Computed values

GGA-PBE run on LiCl (Immm, orthorhombic), neutral chlorine self-interstitial (Cl(i)), biaxially strained by +1.6% in the (110) plane, supercell of 32 atoms, chlorine-rich (remark: doubtful: it includes the strain energy of another functional's geometry) finished: defect formation enthalpy ΔHf = 2.7 eV
GGA-PBEsol run on Zn4TeSe2S (P-42m, tetragonal), neutral zinc self-interstitial (Zn(i)), 32-site supercell, all Δμ = 0 relative to the elemental phases finished: defect formation enthalpy ΔHf = 2.8 eV
GGA-PBE run on BaHfAl4 (R3m, rhombohedral), neutral aluminum-on-hafnium antisite defect (Al(Hf)), +1% biaxial (111) strain, 24-atom supercell, elemental reference states finished: defect formation enthalpy ΔHf = 0.3 eV
WC run on Sn2GeSeTe2 (P3m1, trigonal), neutral tin-on-selenium antisite defect (Sn(Se)), 24-site supercell, all Δμ = 0 relative to the elemental phases (remark: doubtful: it includes the strain energy of another functional's geometry) finished: defect formation enthalpy ΔHf = 1.5 eV
WC run on ZrTi3Si8 (Cm, monoclinic), neutral zirconium-on-titanium antisite defect (Zr(Ti)) (site 1 of 2), 24-site supercell, all Δμ = 0 relative to the elemental phases (remark: doubtful: it includes the strain energy of another functional's geometry) finished: defect formation enthalpy ΔHf = 0.0 eV
DFT-LDA run on Al2InGaO6 (R3, rhombohedral), neutral oxygen vacancy (V(O)) (3-fold site), 40-site supercell, all Δμ = 0 relative to the elemental phases (remark: doubtful: it includes the strain energy of another functional's geometry) finished: defect formation enthalpy ΔHf = 6.3 eV
GGA-PBEsol run on diamond-cubic Ge (Fd-3m), neutral H interstitial, 32-atom cell, from the pure elements finished: defect formation enthalpy ΔHf = 1.5 eV
GGA-PBE run on TaNbC (C2/m, monoclinic), neutral niobium vacancy (V(Nb)), +1.5% biaxial (11-20) strain, 24-atom supercell, elemental reference states finished: defect formation enthalpy ΔHf = 4.7 eV
GGA-PBEsol run on NbS2, neutral sulfur vacancy (V(S)) in a sheet, 36-atom supercell, S-rich conditions finished: defect formation enthalpy ΔHf = 1.8 eV
GGA-PBEsol run on GaTe, neutral gallium vacancy (V(Ga)) (site 3 of 3) in a sheet, 36-atom supercell, Te-rich conditions finished: defect formation enthalpy ΔHf = 2.1 eV
GGA-PBE run on SrAuSi3 (I4mm, tetragonal), neutral silicon vacancy (V(Si)) (5-fold site), 25-site supercell, all Δμ = 0 relative to the elemental phases (remark: doubtful) finished: defect formation enthalpy ΔHf = 1.3 eV
GGA-PBE run on Cd2SeTe (R3m, rhombohedral), neutral cadmium vacancy (V(Cd)) (next to 1 Se and 3 Te), 32-site supercell, all Δμ = 0 relative to the elemental phases finished: defect formation enthalpy ΔHf = 2.5 eV
r²SCAN run on SnGe (F-43m, cubic), neutral germanium vacancy (V(Ge)), 32-atom supercell, Ge-rich conditions (remark: doubtful: it includes the strain energy of another functional's geometry) finished: defect formation enthalpy ΔHf = 2.5 eV
PET-OMat-S (machine-learned potential) run on Suzuki-type Li6VCl8, neutral lithium vacancy (Vac(Li)), 30-site supercell, all Δμ = 0 relative to the elemental phases finished: defect formation enthalpy ΔHf = 2.0 eV
GGA-PBEsol run on SnGe4Se2Te3 (Cm, monoclinic), neutral germanium-on-selenium antisite defect (Ge(Se)) (site 2 of 2), 30-site supercell, all Δμ = 0 relative to the elemental phases (remark: doubtful) finished: defect formation enthalpy ΔHf = 1.4 eV
MACE-MPA-0 (machine-learned potential) run on CsAuBr3 perovskite (I4/mmm), neutral Au vacancy (2-fold site), 30-atom cell, from the pure elements finished: defect formation enthalpy ΔHf = 0.9 eV
AM05 run on Cu4SbAs (P4mm, tetragonal), neutral copper-on-arsenic antisite defect (Cu(As)), 24-site supercell, all Δμ = 0 relative to the elemental phases (remark: doubtful: it includes the strain energy of another functional's geometry) finished: defect formation enthalpy ΔHf = 0.9 eV
SCAN run on SiGe (P3m1, trigonal), neutral germanium vacancy (V(Ge)) (site 1 of 6), 36-atom supercell, Si-rich conditions (remark: doubtful: it includes the strain energy of another functional's geometry) finished: defect formation enthalpy ΔHf = 4.1 eV
PBE+D3(BJ) run on Zn3SSe2 (P6_3mc, hexagonal), neutral sulfur-on-selenium antisite defect (S(Se)) (site 1 of 2), 36-site supercell, all Δμ = 0 relative to the elemental phases finished: defect formation enthalpy ΔHf = -0.5 eV
GGA-PBEsol run on ScGaAl2N4 (Pm, monoclinic), neutral nitrogen vacancy (V(N)) (next to 1 Al, 2 Ga and 1 Sc), 32-site supercell, all Δμ = 0 relative to the elemental phases finished: defect formation enthalpy ΔHf = 3.5 eV
GGA-PBEsol run on In2AlGaO6 (Cm, monoclinic), neutral oxygen vacancy (V(O)) (site 3 of 6), 30-site supercell, all Δμ = 0 relative to the elemental phases finished: defect formation enthalpy ΔHf = 5.3 eV
GGA-PBE run on Se (P3_121, trigonal), neutral interstitial oxygen (O(i)), -0.8% biaxial (0001) strain, 27-atom supercell, elemental reference states finished: defect formation enthalpy ΔHf = 0.1 eV
PW91 run on InAlSb2 (P3m1), neutral Al-on-Sb antisite (site 6 of 6), 36-atom cell, from the pure elements (remark: doubtful: it includes the strain energy of another functional's geometry) finished: defect formation enthalpy ΔHf = 1.9 eV
SevenNet-0 (machine-learned potential) run on Hf4SnGeSi2O16 (P-4m2), neutral O vacancy (site 1 of 4), 24-atom cell, from the pure elements finished: defect formation enthalpy ΔHf = 5.9 eV
r²SCAN run on GaAlP2 (R3m), neutral Ga vacancy, 28-atom cell, from the pure elements (remark: doubtful: it includes the strain energy of another functional's geometry) finished: defect formation enthalpy ΔHf = 5.0 eV
MACE-MPA-0 (machine-learned potential) run on SnGeSi (P3m1, trigonal), neutral tin-on-silicon antisite defect (Sn(Si)) (next to 4 Sn), 24-site supercell, all Δμ = 0 relative to the elemental phases finished: defect formation enthalpy ΔHf = 0.1 eV
MACE-MPA-0 (machine-learned potential) run on HfTiO4 (P2_1, monoclinic), neutral oxygen vacancy (V(O)) (site 3 of 4), 24-site supercell, all Δμ = 0 relative to the elemental phases finished: defect formation enthalpy ΔHf = 4.9 eV
vdW-DF-cx run on ScGaAl2P4 (P4/mmm, tetragonal), neutral gallium vacancy (V(Ga)), +3% biaxial (001) strain, 32-atom supercell, elemental reference states (remark: doubtful: it includes the strain energy of another functional's geometry) finished: defect formation enthalpy ΔHf = 2.3 eV
MACE-MPA-0 (machine-learned potential) run on InGaS3 (R3c), neutral In vacancy, 30-atom cell, from the pure elements finished: defect formation enthalpy ΔHf = 3.7 eV
GGA-PBE run on Hf3Zr2N5 (C2/m, monoclinic), neutral nitrogen vacancy (V(N)) (next to 5 Hf and 1 Zr), 30-site supercell, all Δμ = 0 relative to the elemental phases finished: defect formation enthalpy ΔHf = 3.3 eV
GGA-PBEsol run on Li2ZrF6 (P-31m), neutral Cu interstitial, 27-atom cell, from the pure elements finished: defect formation enthalpy ΔHf = 4.9 eV
SevenNet-0 (machine-learned potential) run on Hf4TiC2N3 (Cm, monoclinic), neutral titanium-on-hafnium antisite defect (Ti(Hf)) (site 3 of 4), 30-site supercell, all Δμ = 0 relative to the elemental phases finished: defect formation enthalpy ΔHf = 0.2 eV